tetragonal ScZr$_2$Zn [P4/mmm] was studied in DFT-r2SCAN, where its formation energy from the elements equals -0.09 eV per atom.

Within HSE06, intrinsic part, bands filled at 300 K, hexagonal YPtAs [P6$_3$/mmc] is found to have a spin-Hall conductivity (SHC) at the HSE06 level of 110 ħ/e S/cm and a collinear spin Hall conductivity from HSE06 with spins parallel to the spin current of 13 ħ/e S/cm.